Formula	Case	Functional	Remark	Out-of-plane polar cation-anion offset in cation plane 2 [Å]	Out-of-plane polar cation-anion offset in cation plane 3 [Å]	Out-of-plane polar cation-anion offset in cation plane 4 [Å]	Out-of-plane polar cation-anion offset in cation plane 5 [Å]	Out-of-plane polar cation-anion offset in cation plane 6 [Å]	Out-of-plane polar cation-anion offset in cation plane 7 [Å]
RhAl(110)/Pca2_1-ZrO2(001)/RhAl(110) heterostructure under short-circuit boundary conditions	8 cation planes thick, CsCl-type RhAl strained to fit the film, abrupt single-domain model, polarization counted from cubic fluorite, polarized from bottom to top, with one O moved from the film's outermost layer into the electrode at the bottom interface, one per 80 Å², neutral cell, planes counted from the interface that the polarization points away from	r2SCAN+rVV10	not checked against measurements; the moved atom left the layer that it was put in	0.32	0.33	0.33	0.33	0.34	0.35
TiN/o-ZrO2/TiN stack in short circuit ((001)-oriented Pca2_1 film, Ti-terminated (111) electrodes)	10 cation layers thick, rock-salt TiN strained to match the film, abrupt interfaces, single domain, polarization referenced to cubic fluorite, layers numbered from the interface the polarization points away from	r2SCAN+rVV10	not checked against measurements	0.24	0.26	0.26	0.26	0.26	0.26
a shorted capacitor of polar (Pca21) HfO2 (001) between Ru(0001) electrodes	8 cation planes thick, hcp Ru strained to fit the film, abrupt single-domain model, polarization counted from cubic fluorite, polarized from bottom to top, with one O moved from the film's outermost layer into the electrode at the top interface, one per 79 Å², neutral cell, planes counted from the interface that the polarization points away from	r2SCAN+rVV10	not checked against measurements; the electrode is strained by up to 6.4%	0.28	0.29	0.29	0.30	0.30	0.32
a shorted capacitor of polar (Pca21) Hf0.5Zr0.5O2 (001) between Hf-ended HfN(111) electrodes	8 cation planes thick, ordered alloy, rock-salt HfN strained to fit the film, abrupt single-domain model, polarization counted from cubic fluorite, polarized from bottom to top, with one O moved from the film's outermost layer into the electrode at the bottom interface, one per 79 Å², neutral cell, planes counted from the interface that the polarization points away from	r2SCAN+rVV10	not checked against measurements; the electrode is strained by up to 5.3%; the film became distorted at an interface	0.23	0.26	0.26	0.26	0.26	0.17
RuAl(110)/Pca2_1-Hf0.5Zr0.5O2(001)/RuAl(110) heterostructure under short-circuit boundary conditions	8 cation planes thick, ordered alloy, CsCl-type RuAl strained to fit the film, abrupt single-domain model, polarization counted from cubic fluorite, with 1/2 O removed and 1/2 F added for each outermost cation at its top interface, polarized toward the top interface, planes counted from the interface that the polarization points away from	r2SCAN+rVV10	not checked against measurements	0.30	0.31	0.31	0.32	0.33	0.33
CoAl(110)/w-AlN(0001)/CoAl(110) heterostructure under short-circuit boundary conditions	8 cation planes thick, CsCl-type CoAl strained to fit the film, abrupt single-domain model, polarized from bottom to top, with one N vacancy in the outermost layer at the bottom interface, one per 42 Å², neutral cell, planes counted from the interface that the polarization points away from	r2SCAN+rVV10	not checked against measurements	0.59	0.60	0.60	0.60	0.60	0.60
a shorted capacitor of polar (Pca21) HfO2 (001) between Si-ended WSi2(001) electrodes	8 cation planes thick, tetragonal WSi2 strained to fit the film, abrupt single-domain model, polarization counted from cubic fluorite, polarized from bottom to top, with one O moved from the film's outermost layer into the electrode at the bottom interface, one per 52 Å², neutral cell, planes counted from the interface that the polarization points away from	r2SCAN+rVV10	not checked against measurements	0.32	0.33	0.33	0.34	0.34	0.35